We ran PBE+D3(BJ) on trigonal TaMoS<sub>3</sub>Te (space group #156) and found that its lattice constant a is 3.224 Å, its lattice constant c is 12.70 Å, its density is 7.272 g/cm³ and its mean distance to the nearest neighbour is 2.499 Å.